First-principles data

1. trigonal ordered Hg₀.₁₂₅Cd₀.₈₇₅S₀.₇₅Te₀.₂₅ (P3m1), ε_biax = -1% in the (0001) plane: MACE-MPA-0+D3(BJ) (machine-learned potential) atomic volume 27.4 A^3/atom